{"compound": "Ta₂NbMoAs₄", "space_group": "Pmm2, #25", "method": "rev-vdW-DF2", "magnetic moment [μB/atom]": 0.00}
{"compound": "LiGaTeCl2", "space_group": "Pmn21", "method": "r²SCAN+rVV10", "magnetic moment [μB/atom]": 0.00}
{"compound": "KHgP", "space_group": "P63/mmc", "method": "r²SCAN+rVV10", "magnetic moment [μB/atom]": 0.00}
{"compound": "Ti₂WC₂N", "space_group": "P-3m1, #164", "method": "r²SCAN", "magnetic moment [μB/atom]": 0.00}
{"compound": "AgAuSb₂", "space_group": "P-3m1, #164", "method": "r²SCAN", "magnetic moment [μB/atom]": 0.00}
{"compound": "TeI₂Br", "space_group": "C2/m, #12", "method": "r²SCAN+D4", "magnetic moment [μB/atom]": 0.00}
{"compound": "LaSbTe₄", "space_group": "P4mm, #99", "method": "r²SCAN+D4", "magnetic moment [μB/atom]": 0.00}
{"compound": "Y(NH2)3", "space_group": "R3c", "method": "r²SCAN", "magnetic moment [μB/atom]": 0.00}
{"compound": "padmaite (BiPdSe)", "method": "r²SCAN+rVV10", "magnetic moment [μB/atom]": 0.00}
{"compound": "TlInSe2", "space_group": "P63/mmc", "method": "r²SCAN+rVV10", "magnetic moment [μB/atom]": 0.00}
{"compound": "Pb₃O₂F₂", "space_group": "Immm, #71", "method": "r²SCAN+rVV10", "magnetic moment [μB/atom]": 0.00}
{"compound": "Hg2MoO4·H2O", "space_group": "P1", "method": "r²SCAN+rVV10", "magnetic moment [μB/atom]": 0.00}
{"compound": "CaCdGe₂O₆", "space_group": "R3, #146", "method": "HSE06", "magnetic moment [μB/atom]": 0.00}
{"compound": "ZrSn₂S₆", "space_group": "C2/m, #12", "method": "r²SCAN", "magnetic moment [μB/atom]": 0.00}
{"compound": "Rb₃Ag₃Sn₁₄Sb₆", "space_group": "Pm-3, #200", "method": "r²SCAN+rVV10", "magnetic moment [μB/atom]": 0.00}
{"compound": "Li2PtTe", "space_group": "F-43m", "method": "r²SCAN+rVV10", "magnetic moment [μB/atom]": 0.00}
{"compound": "ordered CdI₀.₅Br₀.₅", "space_group": "P3m1, #156", "method": "r²SCAN", "magnetic moment [μB/atom]": 0.00}
{"compound": "TlPbTeBr", "space_group": "Cmcm, #63", "method": "r²SCAN+rVV10", "magnetic moment [μB/atom]": 0.00}
{"compound": "BaBiCuS₃", "space_group": "P4/nmm, #129", "method": "GGA-PBE", "magnetic moment [μB/atom]": 0.00}
{"compound": "In₂Al₂Si₃O₁₀", "space_group": "Fdd2, #43", "method": "r²SCAN", "magnetic moment [μB/atom]": 0.00}
{"compound": "Zr₂RuPd", "space_group": "Fm-3m, #225", "method": "r²SCAN", "magnetic moment [μB/atom]": 0.00}
{"compound": "TlBaLaF₆", "space_group": "P-6, #174", "method": "r²SCAN", "magnetic moment [μB/atom]": 0.00}
{"compound": "SrMgBiSb", "space_group": "P4/nmm, #129", "method": "r²SCAN+rVV10", "magnetic moment [μB/atom]": 0.00}
{"compound": "CsNaPb₂Te₃", "space_group": "R3m, #160", "method": "r²SCAN", "magnetic moment [μB/atom]": 0.00}